With r²SCAN, we obtain for Fe0.66B0.18Zr0.16 glass (remark: a learned potential made the glass) a harmonic heat capacity at 500 K of 0.443 J/g·K and a harmonic heat capacity at 600 K of 0.450 J/g·K. With r2SCAN+rVV10, we obtain for BCH glass (atomic ratio B:C:H = 45:37:18, ρ = 2.397 g/cm³) (remark: a learned potential made the glass; the glass is under strong stress) a harmonic heat capacity at 100 K of 0.150 J/g·K, a harmonic heat capacity at 150 K of 0.347 J/g·K, a harmonic heat capacity at 200 K of 0.573 J/g·K, a harmonic heat capacity at 250 K of 0.801 J/g·K, a harmonic heat capacity at room temperature of 1.02 J/g·K and a harmonic heat capacity at 400 K of 1.38 J/g·K.